HISS predicts that Ru6Cd5P [Immm] has a computed band gap of 0.00 eV. r2SCAN meta-GGA predicts that Ba2FeO6Sr [Fm-3m, no. 225] has a volume of 15.0 Å³ per atom. r2SCAN meta-GGA gives Ba3InO [Pm-3m, no. 221] an energy of formation of -1.42 eV per atom. r2SCAN meta-GGA gives P4Se3TeY8 [Imm2, no. 44] a longest distance from P to its first shell of neighbours of 2.800 Å. HSE06 hybrid DFT gives La3PbTe4 [Cmmm, no. 65] a computed band gap of 0.00 eV. WC predicts that Al3PtTi2 [P63/mmc, no. 194] has a net moment of 0.17 μB per atom. PET-OMat-S (machine-learned potential) predicts that CdHfSe4Zn [I-4, no. 82] has an energy of formation of -0.79 eV per atom. MS-PBEl gives Ag9Cu [C2/m, no. 12] (remark: doubtful: it includes the strain energy of another functional's geometry) an energy of formation of 0.03 eV per atom. r2SCAN meta-GGA predicts that Cr3NPt [P-4m2, no. 115] has a net moment of 0.00 μB per atom. GFN1-xTB (tight binding) predicts that Pb5HgSe3Te3 [P3m1] (remark: without LO-TO splitting) has a top optical phonon of 191 cm⁻¹. BEEF-vdW gives C4Nb2SiTa [P3m1, no. 156] (ordering with P3m1 symmetry, 10% of pairs unlike) (remark: doubtful: it includes the strain energy of another functional's geometry) an energy relative to the P3m1 order with 40% unlike pairs of 1.170 meV/atom. GGA-PBEsol gives vanadium ditelluride [Pnnm, no. 58] (with the lattice vectors of MnTe2) a net moment of 0.00 μB per atom.